Calculated properties

| formula | space group | system | method | result |
|---|---|---|---|---|
| La2Ni2Ga3Al | Amm2 | +3% biaxial strain in the (010) plane | DFT-PBEsol | first-shell La bond distance (max.) 3.536 angstrom; εzz (z normal to the (010) plane) -1.864 % |
| orthorhombic La-123 | - | biaxial ε∥ = +1%, (001) plane | DFT (r2SCAN) | first-shell La bond distance (max.) 2.526 angstrom; εzz (z normal to the (001) plane) -0.802 % |
| CaLa2O6Ti | P2_1/c | +0.75% axial strain in the [010] direction | DFT-PBEsol | first-shell La bond distance (max.) 2.949 angstrom; average transverse strain -0.251 % |
| Co3La2 | Cmce | biaxial ε∥ = +2%, (001) plane | DFT-PBEsol | first-shell La bond distance (max.) 3.674 angstrom; εzz (z normal to the (001) plane) -3.602 % |